Ba in place of Al at the 180° domain wall on (11-20) in wurtzite AlN, the armchair inversion boundary, charge -1, one defect per 107 Å² of wall / r²SCAN+rVV10 / shortest bond of Ba (at its best place at the wall): 2.40 Å / Bader charge of Ba (at its best place at the wall): 1.27 e / shortest bond of Ba (in its preferred domain): 2.40 Å / Bader charge of Ba (in its preferred domain): 1.27 e